Calculated properties

diamond-cubic germanium(001) surface, 8.5 Å film, hydrogen-capped; r2SCAN meta-GGA; surface energy referenced to the bulk and molecular H₂: 0.630 J m⁻²
zincblende SiGe(110) surface, 21.5 Å film, hydrogen-capped; DFT-LDA (remark: doubtful: it includes the strain energy of another functional's geometry); surface energy referenced to the bulk and molecular H₂: 0.118 J m⁻²
3C-silicon carbide(110) surface, 10.8 Å film, hydrogen-capped; revPBE (remark: doubtful: it includes the strain energy of another functional's geometry); surface energy referenced to the bulk and molecular H₂: -0.105 J m⁻²
c-silicon(111) surface, 12.6 Å film, hydrogen-capped; DFT (PBE); surface energy referenced to the bulk and molecular H₂: 0.110 J m⁻²
trigonal SnGe(112̄0) surface in P3m1, 8.6 Å film, hydrogen-capped; PET-MAD-S 1.6 (machine-learned potential); surface energy referenced to the bulk and molecular H₂: 0.415 J m⁻²
α-tin(001) surface, 5.0 Å film, hydrogen-capped; DFT (PBE); surface energy referenced to the bulk and molecular H₂: 0.625 J m⁻²